Simulation summary

Task: estimate the ωB97X-D3(BJ) result for the transition state of the gas-phase oxidative addition PtCl2(CO) + HI → PtHCl2I(CO) (singlet path).
Answer: magnitude of the imaginary frequency 449 cm-1, C-I distance (additional bond between the two reactants) 4.51 Å, C-I Mayer bond order (additional bond between the two reactants) 0.15 and total Hirshfeld charge on the first reactant's atoms -0.01 e

Task: estimate the DD-PBE0 on HSE06 geometries result for a pair made of a substitutional N impurity at the O site and a substitutional Si impurity at the Hf site in m-HfO2 (charge 0, spin 1/2, on the O site with 4 Hf at a mean 2.20 Å, about C1 symmetry, nucleus: O with 3 Hf at 2.04 to 2.12 Å, 3.16 Å from the atom with the most spin) (remark: this charge is never the stable one).
Answer: isotropic ¹⁷O hyperfine coupling a -2.76 MHz, axial ¹⁷O hyperfine coupling b (A∥ = a + 2b) -2.34 MHz, quadrupole coupling eQVzz/h of ¹⁷O -0.68 MHz and net spin on the atom (in its Voronoi cell) 0.015 electrons

Q: What does r2SCAN with half a core hole give for an O atom (neighbours Zn at 1.88 Å (which has 4 O), In at 2.15 Å (5 O), In at 2.19 Å (5 O)) in amorphous In-Ga-Zn oxide (In:Ga:Zn = 2:1:1) (defect-free, quenched sample 4, 1 eV broadening, energy scale calibrated to ZnO's measured peak) (remark: such values missed their lab check; a learned potential made the glass)?
A: The onset of the O K-edge absorption (where the cross-section reaches 0.25 Mb) is 531.25 eV, the centroid of the O K-edge absorption (over 528 to 548 eV) is 538.23 eV, the peak energy of the O K-edge absorption (1st of 3 peaks) is 533.4 eV, the peak energy of the O K-edge absorption (2nd of 3 peaks) is 537.7 eV and the peak energy of the O K-edge absorption (3rd of 3 peaks) is 540.8 eV.

Q: What does r2SCAN+rVV10 give for one Kr atom in OSG network (SiCOH) of composition Si32C16O48H32 whose bridging units are 25% CH2 (at one cell's lowest site, centred 2.74 Å from the nearest atom of the undisturbed glass, closest contact Kr to H 2.86 Å, at rest) (remark: the glass is a bond-switching model)?
A: The harmonic wavenumber of the guest with the glass held still (highest mode) is 70 cm-1, the harmonic wavenumber of the guest with the glass held still (2nd highest mode) is 50 cm-1 and the harmonic wavenumber of the guest with the glass held still (3rd highest mode) is 30 cm-1.

Q: What does r²SCAN give for a substitutional Ga dopant in diamond (C) (in its lowest form at each charge)?
A: The lowest principal value of the elastic dipole (positive if it expands the crystal) (charge +1, Fermi level at the valence band top) is 27.8 eV, the middle principal value of the elastic dipole (positive if it expands the crystal) (charge +1, Fermi level at the valence band top) is 27.8 eV and the highest principal value of the elastic dipole (positive if it expands the crystal) (charge +1, Fermi level at the valence band top) is 36.5 eV.

Q: What does r2SCAN-D4//ωB97X-D3(BJ) give for the gas-phase ion-pair formation e⁻ + W(iPr)F5 → W(iPr)F4⁺ + F⁻ + e⁻ (remark: not checked against measurements)?
A: The thermochemical threshold energy at 0 K is 9.04 eV.

Q: What does ωB97X-D3(BJ) give for an intermediate of the gas-phase ligand exchange NbCl5 + Al(N(CH3)2)3 → Nb(N(CH3)2)Cl4 + Al(N(CH3)2)2Cl (singlet, with both the old and the new bonds)?
A: The Nb-Cl distance (bond that the reaction breaks) is 2.55 Å, the Nb-Cl Mayer bond order (bond that the reaction breaks) is 0.66, the Al-N distance (bond that the reaction breaks) is 1.98 Å, the Al-N Mayer bond order (bond that the reaction breaks) is 0.55, the Nb-N distance (bond that the reaction forms) is 2.21 Å and the Nb-N Mayer bond order (bond that the reaction forms) is 0.59.

Task: estimate the r2SCAN-D4//ωB97X-D3(BJ) result for dissociative electron capture by gaseous AsFBr to give AsF⁻ and atomic bromine (remark: not checked against measurements).
Answer: thermochemical threshold energy at 0 K 1.90 eV